First-principles data

1. a single Cu adatom at a B step (with a triangular microfacet) of Re(0001): transition-state theory on PBEsol with r²SCAN+rVV10's prefactor (remark: the same calculation in r2SCAN+rVV10 missed its lab check on barriers; only a scale, as the barrier is under 3 kT) intralayer hop rate per path on the terrace, 400 °C 1.2e+11 s⁻¹